Simulation summary

| Crystal | Symmetry | Case | Method | Result |
|---|---|---|---|---|
| Cd$_{3}$HgSe$_{3}$Te | P3m1 | neutral vacancy on the Cd sublattice (VCd) (site 2 of 3), 32-atom simulation cell | HSE06 | calculated widest gap near the Fermi level 0.945 eV; calculated gap between filled and empty levels 0.000 eV |
| BaGaAlTe$_{4}$ | - | slab model of the (100) surface, thickness: approx. 8 Å, indexing: ordered cell | HSEsol | calculated smallest direct gap 2.301 eV |
| V$_{4}$Pd (100) | Fmmm | 6.1 Å slab | MEAM (force field) | surface energy 2.45 J/m² |
| Ni3Co | P63/mmc | - | r2SCAN | volume 10.6 Å³ per atom |